{"formula": "Al2CrO6", "sg": "P42/mnm", "xc": "r2SCAN", "formation energy [eV/atom]": -2.42}
{"formula": "orthorhombic Cu2PdO3", "sg": "No. 66", "xc": "r2SCAN+U", "lead of parallel spins over the best other order [meV per magnetic atom]": -34}